[r2SCAN+rVV10] Rb₂Np₂PuTe₆ (space group C2/m): Np–Te nearest-neighbor distance = 3.11 Å, Pu–Te nearest-neighbor distance = 3.13 Å, Rb–Te nearest-neighbor distance = 3.64 Å
[r²SCAN] La4Pb3 (space group I-43d): La–Pb nearest-neighbor distance = 3.28 Å
[r²SCAN] BaSrSnGe (space group Amm2): Sn–Ge nearest-neighbor distance = 2.81 Å, Sr–Sn nearest-neighbor distance = 3.46 Å, Ba–Ge nearest-neighbor distance = 3.47 Å
[r2SCAN+U] Y₂Co(SO₄)₂(TeO₃)₂ (space group P1̄): S–O nearest-neighbor distance = 1.47 Å, Te–O nearest-neighbor distance = 1.88 Å, Co–O nearest-neighbor distance = 2.06 Å, Y–O nearest-neighbor distance = 2.26 Å